Crystal	Space group	Theory	Result
rhombohedral La$_3$Ni$_2$Rh$_7$	R$\bar{3}$m	DFT (r2SCAN)	NN Ni–Rh separation 2.51 angstrom; d$_{NN}$(Rh–Rh) 2.65 angstrom; NN La–Ni separation 3.07 angstrom; NN La–Rh separation 3.08 angstrom
Ca2TiRh4As3	P-4m2	DFT (r2SCAN)	Ti quadrupolar coupling constant C$_Q$ (absolute value) 4.27 MHz; position of the highest-frequency peak in the titanium NQR spectrum 0.915 MHz
Ni9IrPt2	P4/mmm	DFT (r2SCAN)	NN Ni–Ir separation 2.53 angstrom; d$_{NN}$(Ni–Ni) 2.53 angstrom; NN Ni–Pt separation 2.55 angstrom
TlCrAsO6	C2	DFT (r2SCAN)	mean atomic volume 11 Å3/atom
orthorhombic Dy$_6$Ni$_2$Ga	Immm	DFT (r2SCAN)	N(E$_F$) 0.82 per eV per atom
orthorhombic Y$_3$Ir$_2$Al$_9$	Immm	DFT (r2SCAN)	volume-specific absorption cross-section σ$_{abs}$/V of a small sphere in H₂O (400–700 nm) 14 μm²/μm³; volume-specific absorption cross-section σ$_{abs}$/V of a small sphere in H₂O (700–1350 nm) 3.6 μm²/μm³
Gd2B3C2	Cmmm	DFT (r2SCAN)	ρλ along the worst axis 24.6 ×10⁻¹⁶ Ω m²
Sc8Cu2Zn	C2/m	DFT (r2SCAN)	average Bader charge of Sc 0.74 e; average Bader charge of Cu -1.66 e; average Bader charge of Zn -2.22 e
monoclinic Ba$_3$O$_2$At$_2$	C2/m	r²SCAN+rVV10	E$_{form}$ -2.5 eV atom⁻¹
monoclinic Ti$_2$CuGa$_3$	Cm	DFT (r2SCAN)	V$_{zz}$ at the Cu nucleus 0.39 ×10²¹ V/m²; quadrupole asymmetry parameter for copper 0.47; Cu quadrupolar coupling constant C$_Q$ (absolute value) 2.08 MHz; position of the highest-frequency peak in the copper NQR spectrum 1.08 MHz
LaMg2Al2	I4/mmm	DFT (r2SCAN)	average Bader charge of La 1.35 e; average Bader charge of Mg 1.36 e; average Bader charge of Al -2.04 e
orthorhombic AsTe$_2$	Pnma	r²SCAN+rVV10	average imaginary part of the interband relative permittivity (800–2500 nm) 24
rhombohedral KFe(CO)$_3$(CN)$_3$	R$\bar{3}$	r²SCAN+rVV10	density of states effective mass for electrons 20 m_e; conduction-band effective DOS at 300 K 2.3e+21 per cm³; energy separation between the two lowest conduction bands 0.00 eV; m$_h$* 25 m_e; hole density-of-states effective mass 21 m_e; effective valence band density of states (300 K) 2.5e+21 per cm³
Ba3SiBr2	Immm	r²SCAN+rVV10	imaginary dielectric function ε$_2$ (interband only) at 3 eV 4.3; imaginary dielectric function ε$_2$ (interband only) at 5 eV 4.6
tetragonal FeIr$_4$CuGa$_2$	P4/mmm	DFT (r2SCAN)	logarithmic derivative of the magnetic moment with respect to volume 0.39; bulk modulus B 254 GPa
monoclinic Ca$_2$Tc$_3$O$_8$	C2/m	DFT (r2SCAN)	splitting between the top valence band and the next same-spin band 0.00 eV
tetragonal CsRa$_2$Cr$_2$F$_{11}$	I4/mmm	hybrid DFT (HSE06)	maximum absolute local magnetic moment on Cr (atomic-sphere integration) 2.42 Bohr magnetons
Sc2Mg3Zr3	Amm2	DFT (r2SCAN)	free-carrier plasma frequency 1.34 eV; r.m.s. Fermi speed 1.53 ×10⁵ m/s; ρ$_{0λ}$ product 45.7 ×10⁻¹⁶ Ω m²; lowest Drude plasma frequency 1.12 eV; largest principal plasma frequency 1.58 eV; ρλ product along the best axis 35.4 ×10⁻¹⁶ Ω m²
Li4CrSiO6	C2	hybrid DFT (HSE06)	maximum absolute local magnetic moment on Cr (atomic-sphere integration) 1.68 Bohr magnetons
orthorhombic LaCoGe$_2$	Cmmm	DFT (r2SCAN)	electron occupation of the 5d subshell per lanthanum atom 2.2; La 5d-band center vs. E$_F$ (occupied states) -2.68 eV; electron occupation of the 4f subshell per lanthanum atom 0.2; La 4f-band center vs. E$_F$ (occupied states) -1.65 eV; electron occupation of the 3d subshell per cobalt atom 7.9; Co 3d-band center vs. E$_F$ (occupied states) -1.83 eV
tetragonal Y$_5$Al$_2$As	I4/mcm	DFT (r2SCAN)	hyperbolic spectral bandwidth Δ(ħω) 0.00 eV; average imaginary part of the interband relative permittivity (800–2500 nm) 29
triclinic CaPd$_7$Au$_4$	P$\bar{1}$	DFT (r2SCAN)	ρλ along the worst axis 24.0 ×10⁻¹⁶ Ω m²
monoclinic Ca$_6$Ag$_3$N	P2$_1$/c	DFT (r2SCAN)	V$_{zz}$ at the N nucleus -0.83 ×10²¹ V/m²; quadrupole asymmetry parameter for nitrogen 0.88; N quadrupolar coupling constant C$_Q$ (absolute value) 0.410 MHz; position of the highest-frequency peak in the nitrogen NQR spectrum 0.397 MHz
orthorhombic TaNb$_2$Rh	Ama2	DFT (r2SCAN)	mean Bader basin volume V$_{Bader}$ of Ta 16.3 Å³; mean Bader basin volume V$_{Bader}$ of Nb 15.3 Å³; mean Bader basin volume V$_{Bader}$ of Rh 21.2 Å³